First-principles data

NiMgSi in P4/nmm by WC => calculated band gap 0.00 eV
Cs<sub>4</sub>H<sub>3</sub>Br in Pmmm by r2SCAN => calculated band gap 2.93 eV
PdRu<sub>4</sub>Si<sub>5</sub> in P4/mmm, (101) surface, 11.4 Å thick by mBEEF => calculated band gap 0.00 eV
Zr2Ru3NiSi3 in Amm2 by r2SCAN => calculated band gap 0.00 eV
Ba<sub>2</sub>SO in Pnnm by HSE06 => calculated band gap 3.15 eV
MnCrY<sub>2</sub>O<sub>6</sub> in P2<sub>1</sub>/c, (010) surface, 8.5 Å thick by HSEsol (remark: not the ground state) => calculated band gap 2.61 eV
double perovskite NbAlCa<sub>2</sub>O<sub>6</sub>, (010) surface, 8.1 Å thick by PBEsol => calculated band gap 2.78 eV
Ta<sub>2</sub>HfSe<sub>6</sub> in C2/m, 2D form, 1L nanosheet by r²SCAN+D3(BJ) => calculated band gap 0.00 eV